Q: What does r2SCAN+rVV10 give for As1 Te1 Zr1 [P4/nmm, #129]?
A: The formation energy is -0.98 eV per atom.

Task: estimate the r2SCAN result for Ba3Yb4O9 [R3].
Answer: formation energy -3.23 eV per atom

Task: estimate the r2SCAN+rVV10 result for Hg1 Te2 Tl2 [Pnma, #62] (spin-unpolarized).
Answer: formation energy -0.24 eV per atom

Q: What does HSE06 give for Ba3CdTa2O9 (barium cadmium tantalate) [P-3m1, #164]?
A: The formation energy is -2.87 eV per atom.